Computed values

Hf2Zr2S3Se5 (P1), Br substituting for Se (site 4 of 5), 1 in 10
functional: HSE06+D3(BJ)
substitution energy: -0.16 eV